Simulation summary

- α-cristobalite SiO₂(101) surface with 2.4 OSi(CH3)3 and 2.4 OH groups per nm², O atom (in a molecule with no bond to the surface; bonded to C and Si; one of 3 alike) of intact adsorbed SiPh(OMe)3, 0.61 nm⁻² coverage: PBEsol ΔSCF on r2SCAN+rVV10 geometries (remark: its lab check passed, but had no case like this; one of several forms of this termination) core-level O 1s binding energy (from the vacuum level of the adsorbate-free surface, calibrated to one measured line) 537.49 eV, core-level O 1s binding-energy shift (relative to the substrate's own line) 0.27 eV
- rutile germania in P4₂/mnm, gallium–vacancy defect pair (Ga_Ge–v_O), charge 0, spin 1/2, about Cs symmetry, nucleus: Ga with 5 O at 1.86 to 1.95 Å, part of the defect, 2.95 Å from the atom with the most spin: HSE06 (remark: this charge is never the stable one) quadrupole coupling eQVzz/h of ⁶⁹Ga 25.1 MHz, field-gradient asymmetry η 0.71, net spin on the atom (in its Voronoi cell) 0.079 electrons, net s spin on the atom (in its PAW sphere) 0.008 electrons, net p spin on the atom (in its PAW sphere) 0.010 electrons, net d spin on the atom (in its PAW sphere) 0.007 electrons
- CH2C(C)CH adsorbed on Al/Cu-terminated η2-CuAl(001) (axes b < c < a): RPBE//rev-vdW-DF2 (remark: the same calculation in rev-vdW-DF2 missed its lab check) formation energy (against CH4(g) and H2(g)) 6.87 eV
- S diffusion along the coincidence interface of Cu(111) with bcc Ta(110), surface cell ratio 14:10, misorientation 10.2°, Ta strain ε1 = 3.1%, ε2 = -2.7%: PBEsol (remark: the same calculation in r2SCAN missed its lab check; an idealized interface) activation energy including any defect formation (along [-101]) 1.92 eV, activation energy including any defect formation (along [1-21]) 1.92 eV, activation energy in the easiest direction minus the bulk's 0.31 eV, activation energy in the easiest direction minus the bulk's, plus the segregation energy -1.17 eV
- 3-atom Al cluster on the bare RuAl(110) surface, unreacted with the surface: r2SCAN+rVV10 (remark: this method missed its lab check; the program warned about an electronic state; the slab's magnetism may be an artefact) energy of the heaped or upright form less the flat-lying form 1.90 eV
- substitutional N replacing O at the monoclinic HfO₂ (1̄11) twin boundary, defect charge -1, 1 atom per 1.32 nm² of GB plane: HSE06 (remark: not checked against measurements; no finite-size charge correction; the two grains differ in potential) segregation energy from a substitutional site in bulk HfO2 (negative if bound) (most stable site) -0.17 eV
- LaF3(0001), ligand transfer F* + Al(CH3)3 → CH3* + AlF(CH3)2, which hands CH3 to a top La atom (originally bonded to 9 F; already with 2 CH3 in place of as many F), 1.33 nm² cell: transition-state theory on HSE06-D3(BJ)//r2SCAN+rVV10 (remark: r2SCAN+rVV10 missed its lab check on barriers; a higher saddle may lie on the way; the barrier may be largely the molecule's release from another site; the products lie above the transition state) log10 of the rate of crossing the barrier in s⁻¹ (from the gas at 1 Torr, per free site, 350 °C) -3.1, log10 of the rate constant of crossing the barrier in s⁻¹ (from the adsorbed state, 150 °C) -9.2, log10 of the rate constant of crossing the barrier in s⁻¹ (from the adsorbed state, 250 °C) -5.1, log10 of the rate constant of crossing the barrier in s⁻¹ (from the adsorbed state, 350 °C) -2.4
- F-modified W(110) (21.2 F nm⁻² added to the bare surface), recoil ejection of F from the surface, single recoil event of 6.779 eV, outermost F knocked outward at 0° to the surface normal, 1 F-W bond to the substrate, 0.85 nm² supercell at 0 K: r2SCAN molecular dynamics force pulling the F back (at 6.86 fs) 4.73 eV/Å, force pulling the F back (at 15.55 fs) 3.19 eV/Å, force pulling the F back (at 27.18 fs) 1.48 eV/Å, force pulling the F back (at 39.39 fs) 0.73 eV/Å, force pulling the F back (at 56.79 fs) 0.33 eV/Å
- antipolar orthorhombic (Pbca) ZrO2 with Ba on 6.25% of the cation sites and Ta on 12.5% of the cation sites, stress-free, one quasi-random Zr26Ta4Ba2O64 cell: HSE06 on r2SCAN+rVV10 geometries (remark: not checked against measurements) calculated band gap (counting any defect levels) 4.41 eV
- glassy SiO_x at x = 1.75 (Si₄₀O₇₀ structural model), reaction Si-Si + H2 → Si-H + H-Si of one molecule with one Si-Si bond, at the bond with the lowest TS energy found: PBE0-D3(BJ) on r2SCAN+rVV10 geometries (remark: barely checked against measurements; the glass is a bond-switching model; probably about 0.2 eV too low, to judge by coupled cluster on molecules) activation barrier (from the molecule's lowest state beside the bond) 2.42 eV
- amorphous InGaZnO₄ with a low mass density of 4.75 g cm⁻³, O atom (of those within 4 Å) whose 1s level changes most at an O vacancy (charge +2): LAK with a full core hole on r2SCAN geometries (remark: such values missed their lab check; a learned potential made the glass; some sites aren't minima in HSE06; some sites include a lasting rearrangement of the glass) onset of the O K-edge absorption (where the cross-section reaches 0.25 Mb, with 1 eV broadening, calibrated to ZnO's measured peak, mean over the 3 sites where it's bonded to 3 In and 1 Zn) 530.72 eV, onset of the O K-edge absorption (where the cross-section reaches 0.25 Mb, with 1 eV broadening, calibrated to ZnO's measured peak, mean over the 6 sites where it's bonded to 1 In and 2 Ga) 531.91 eV, onset of the O K-edge absorption (where the cross-section reaches 0.25 Mb, with 1 eV broadening, calibrated to ZnO's measured peak, mean over the 5 sites where it's bonded to 1 In, 1 Ga and 1 Zn) 531.85 eV, centroid of the O K-edge absorption (over 528 to 548 eV, with 1 eV broadening, calibrated to ZnO's measured peak, mean over 36 sites) 538.41 eV, centroid of the O K-edge absorption (over 528 to 548 eV, with 1 eV broadening, calibrated to ZnO's measured peak, lowest of 36 sites) 538.02 eV, centroid of the O K-edge absorption (over 528 to 548 eV, with 1 eV broadening, calibrated to ZnO's measured peak, highest of 36 sites) 538.98 eV
- gaseous NCl2Br, name: bromodichloroamine: binary-encounter-Bethe (BEB) theory on G0W0 levels//ωB97X-D3(BJ) (remark: not checked against measurements) total electron-impact ionization cross section at 12 eV 0.339 Å², total electron-impact ionization cross section at 15 eV 2.00 Å², total electron-impact ionization cross section at 20 eV 4.98 Å², total electron-impact ionization cross section at 30 eV 8.98 Å², total electron-impact ionization cross section at 50 eV 12.2 Å², total electron-impact ionization cross section at 70 eV 12.7 Å²
- BH3 adsorbed on Ru(0001) precovered with 23.6 B per nm², 1.02 nm² cell: rev-vdW-DF2 (remark: this method missed its lab check on clean surfaces; the surface itself rearranges; the layer rearranges into a lower form than its reference; the search may have missed a lower arrangement of the layer) adsorption energy (negative if bound) -1.87 eV, change in adsorption energy from the clean surface (positive if weaker) 1.13 eV
- germanium (Ge), substitutional sulfur atom, defect charge +1, -43m point symmetry, lattice constant taken from experiment: HSE06 (remark: the cell may be too small) mean distance from S to 4 Ge neighbours (for the defect's S, 64-site cell, one k-point) 2.514 Å
- an O vacancy near the interface of HfO2 on Ge(001), 0.2 Å into the amorphous HfO2 from interface 2, the lower (001) face of Ge against HfO2, at a site bonded to 2 Ge + 1 Hf: TASK (remark: one site in one model; includes a wider rearrangement of the stack; the carrier is trapped on other atoms nearby; the same calculation in HSE06 missed its lab check) effective correlation energy U (charge 0) 3.13 eV
- cubic yttria, substitutional antimony on the yttrium site, charge +1, spin 1/2, on the Y site with 6 O at a mean 2.28 Å, about C3 symmetry, nucleus: Sb with 6 O at 2.12 to 2.22 Å, part of the defect and with the most spin: PBEsol on HSE06 geometries (remark: this charge is never the stable one) quadrupole coupling eQVzz/h of ¹²¹Sb -47.9 MHz, net spin on the atom (in its Voronoi cell) 0.246 electrons
- zinc-blende SiGe in F4̄3m, substitutional chromium on the silicon site, an ordered alloy, charge 0, spin 1, about Td symmetry, nucleus: Si with 4 Ge at 2.39 to 2.40 Å, 3.92 Å from the atom with the most spin, mean of 12 alike: HSE06 (remark: may be spin-contaminated) net spin on the atom (in its Voronoi cell) -0.018 electrons, net s spin on the atom (in its PAW sphere) 0.001 electrons, net p spin on the atom (in its PAW sphere) -0.005 electrons, net d spin on the atom (in its PAW sphere) -0.002 electrons
- zinc oxide (ZnO), silver–nitrogen defect pair (Ag_Zn–N_O), charge 0, spin 1, about C1 symmetry, nucleus: Zn with 3 O at 1.95 Å and 1 N at 2.08 Å, 2.08 Å from the atom with the most spin: DD-PBE0 on HSE06 geometries (remark: the ground state is unsure; the isotropic part lacks core polarization) isotropic ⁶⁷Zn hyperfine coupling a -8.45 MHz, axial ⁶⁷Zn hyperfine coupling b (A∥ = a + 2b) 4.32 MHz
- elementary step MoOF₄* → MoF₄* + O* on Zn-covered Mo(110) with 14.3 preadsorbed Zn atoms per nm², simulation cell of 1.12 nm² in the surface plane: rev-vdW-DF2 (remark: this method missed its lab check on clean surfaces' barriers; DFT didn't follow the whole path; it binds differently on the clean surface) energy of the transition state less that on the clean surface, both relative to the gas 3.97 eV
- trinickel silicide (Ni₃Si) in Pm3̄m, diffusion of interstitial phosphorus, path through substitutional P formed by Ni kick-out, 1 bar P2 atmosphere, ideal dilute behaviour assumed, compound formation excluded: RPBE + harmonic transition-state theory on rescaled r2SCAN geometries and vibrations (remark: not checked against measurements; the small cell strains the interstitial, raising its energy; the small cell strains the saddle, raising its energy; one saddle of the network is mostly a move of host atoms, with an assumed prefactor; one hop wasn't confirmed by a DFT saddle, so a barrier may be higher) log10 of the permeability in atoms/(m s) (100 °C) -13.8, log10 of the permeability in atoms/(m s) (400 °C) 0.1, log10 of the permeability in atoms/(m s) (800 °C) 6.6
- SiH₂I₂* → SiHI₂* + H* on Cl-precovered, Si-terminated CoSi₂(111) (9.0 Cl/nm²), simulation cell of 1.12 nm² in the surface plane: harmonic transition-state theory on optB88-vdW//rev-vdW-DF2 (remark: the same calculation in rev-vdW-DF2 missed its lab check on clean surfaces' barriers; the surface itself rearranges; the layer rearranges into a higher form than its reference, and a lower one may exist; may include a further rebuilding of the surface) log10 of the forward rate constant in s⁻¹ (200 °C) -7.5, log10 of the forward rate constant in s⁻¹ (300 °C) -3.9, log10 of the forward rate constant in s⁻¹ (400 °C) -1.4, log10 of the backward rate constant in s⁻¹ (300 °C, per site at unit coverages) 9.7, log10 of the reaction probability per collision from the gas (300 °C, if the layer doesn't block it) -16.5
- bare Si(100), with buckled dimers (p(2×2)), band of the Hf-N stretch of N bonded to two C and Hf (mixed with the rock of CH3 bonded to C; 2 modes per cell) at the reacting site after the step Hf(NEtMe)4 → Hf(NEtMe)3* + NEtMe*, 1.2 nm² cell: rev-vdW-DF2 (remark: the product may have lower forms) harmonic wavenumber (intensity-weighted mean) 566 cm-1
- non-crystalline Ga-Zn oxide of metal composition Ga:Zn = 5:1, O atom (bonded to 2 Ga and 1 Zn; 3.30 Å from the defect) at an O vacancy (charge +2; the missing O was bonded to 3 Ga; nearest metals Ga at 2.0 Å, Ga at 2.2 Å, Ga at 2.2 Å, Ga at 3.1 Å and Ga at 3.6 Å): r2SCAN (remark: such values missed their lab check; a learned potential made the glass) quadrupole coupling C_Q of ¹⁷O 5.98 MHz, field-gradient asymmetry η 0.36
- gas-phase proton-transfer reaction WO(CH₃O)₃Cl + CH₃OH → WO(CH₃O)₄ + HCl: r2SCAN-D4//ωB97X-D3(BJ) (remark: the same calculation in ωB97M-V missed its lab check on activation energies; the saddle lies below the separated products) activation enthalpy at 298 K (from separated reactants, singlet path) -14.0 kJ/mol